DFT-r2SCAN predicts that S trapped at a vacancy in Rh in Fm-3m (S next to 8 Rh) (remark: rough, from a coarse k-mesh) has a defect relaxation volume of 1.8 Å^3.